Calculations on CH4 adsorbed on Si(100)-(2×1), with one Cl on each dimer atom (coverage 0.85 per nm², intact) with r2SCAN+rVV10 yield a shortest nonbonded H···Cl distance between adsorbate H and surface Cl of 3.10 Å and a largest change in d(C–H) from the free to the adsorbed molecule of 0.001 Å.
Calculations on H2/Cl/Si0.5Ge0.5(100)-(2×1) with 1 ML Cl, i.e. one Cl per surface dimer atom (adsorbed as the whole molecule, 0.82 per square nanometre) with r2SCAN+rVV10 (remark: one random arrangement of the alloy) yield a shortest nonbonded H···Cl distance between adsorbate H and surface Cl of 3.24 Å and a largest Δd(H-H) on adsorption of 0.002 Å.
With r2SCAN+rVV10, we obtain for HfCp(NMe2)3 adsorbed on chlorinated monoclinic HfO2(-111), with 2.3 terminal Cl and 6.9 bridging Cl per nm² (coverage 0.76 per nm², intact) a shortest nonbonded H···Cl distance between adsorbate H and surface Cl of 2.72 Å, a largest change in d(Hf–C) from the free to the adsorbed molecule of -0.046 Å and a largest change in d(Hf–N) from the free to the adsorbed molecule of 0.025 Å.
Calculations on H2 adsorbed on Cl-terminated Ge(100)-(2×1) with one Cl per dimer atom (adsorbed as the whole molecule, 0.78 per square nanometre) with r2SCAN+rVV10 yield a shortest nonbonded H···Cl distance between adsorbate H and surface Cl of 3.22 Å and a largest Δd(H-H) on adsorption of 0.002 Å.